First-principles data

Task: estimate the DFT-PBE result for a (010)-oriented surface of Ga<sub>2</sub>AlNAs<sub>2</sub> (No. 44) (film thickness 5.7 Å).
Answer: mean nearest-neighbour distance 2.197 angstrom, vertical distance between the film's topmost and bottommost nuclei 4.590 angstrom and minimum nearest-neighbour distance 1.940 angstrom

Task: estimate the DFT-PBEsol result for a (11-20)-oriented surface of Co<sub>2</sub>NiSi<sub>6</sub> (No. 164) (film thickness 3.8 Å).
Answer: mean nearest-neighbour distance 2.271 angstrom, vertical distance between the film's topmost and bottommost nuclei 2.081 angstrom and minimum nearest-neighbour distance 2.252 angstrom

Q: What does DFT-PBEsol give for the P<sub>C</sub> defect in TaNbCN (No. 156) (25% P-doped)?
A: The a is 3.059 angstrom, the c is 5.573 angstrom, the average bond length at the dopant site (6 nearest neighbors) is 2.353 angstrom and the volume change per atom is 5.707 %.

Task: estimate the PBE0@PBE result for Mg2Zn2STe3 (Cm).
Answer: calculated E<sub>g</sub>^dir 2.648 eV